Computed values

| compound | space group | system | functional | softest optical mode frequency at q = 0 (negative if unstable) [1/cm] |
|---|---|---|---|---|
| NbAg4 | I4/m | ε_biax = -2% in the (001) plane | PBEsol | 120.0 |
| Y2SiTe | P4/mmm | - | r²SCAN | 69.17 |